DFT results

crystal	symmetry	theory	result
LaPdGa<sub>3</sub>Ge	I4mm	r²SCAN	elastic constant C<sub>11</sub> 136 GPa; elastic constant C<sub>12</sub> 44.0 GPa; elastic constant C<sub>13</sub> 63.4 GPa; elastic constant C<sub>33</sub> 102 GPa; elastic constant C<sub>44</sub> 42.4 GPa; elastic constant C<sub>66</sub> 30.6 GPa
Ba3Ir2NbO9	P63/mmc	r²SCAN	computed smallest valence-to-conduction band separation at the same k-point 0.24 eV